Simulation summary

r²SCAN run on MnRhCoAl (P-43m) finished: near-Fermi-level density of states (DOS, window half-width ≈ 0.4 eV) = 0.586 states/eV per atom, spin polarisation of the electronic states near the Fermi level = 8.46 %, arithmetic mean of the Voigt and Reuss shear moduli = 96.83 GPa, Hill-averaged Young's modulus = 243.0 GPa, maximum zone-centre phonon frequency ω_max of the modelled cell = 353.5 cm-1, maximum local spin moment = 3.754 Bohr magnetons
WC run on Ru4CoIr7 (C2, monoclinic) finished: near-Fermi-level density of states (DOS, window half-width ≈ 0.4 eV) = 0.972 states/eV per atom
HSE06 run on Fe2NiB (I-4), +4.5% uniaxial strain along [100], other dimensions held finished: near-Fermi-level density of states (DOS, window half-width ≈ 0.4 eV) = 0.321 states/eV per atom, spin polarisation of the electronic states near the Fermi level = -38.91 %, maximum local spin moment = 3.210 Bohr magnetons
HSE06 run on MnFe4Pt3 (Pm, monoclinic), +2% biaxial strain in the (001) plane, other dimensions held finished: near-Fermi-level density of states (DOS, window half-width ≈ 0.4 eV) = 0.333 states/eV per atom, maximum local spin moment = 4.076 Bohr magnetons
PBEsol run on ScTi2NbO7 (Cmcm, orthorhombic), on the lattice of Lu2ScNbO7 finished: near-Fermi-level density of states (DOS, window half-width ≈ 0.4 eV) = 0.620 states/eV per atom, spin polarisation of the electronic states near the Fermi level = 59.94 %, maximum local spin moment = 0.611 Bohr magnetons
r²SCAN run on OsNi12Ga3 (P4/mmm, tetragonal) finished: near-Fermi-level density of states (DOS, window half-width ≈ 0.4 eV) = 0.990 states/eV per atom
r2SCAN+SOC run on Ta12RhAuSb2 (Pmm2, orthorhombic), +1.6% biaxial strain in the (001) plane finished: near-Fermi-level density of states (DOS, window half-width ≈ 0.4 eV) = 0.755 states/eV per atom, energy relative to the unstrained structure = 12.37 meV atom⁻¹, average in-plane stress (tensile positive) = 6.702 GPa
r²SCAN run on Mn2B (Fddd), +2.4% shear strain between [001] and [100] finished: near-Fermi-level density of states (DOS, window half-width ≈ 0.4 eV) = 0.933 states/eV per atom, energy relative to the unstrained structure = 2.768 meV atom⁻¹, shear stress = 4.304 GPa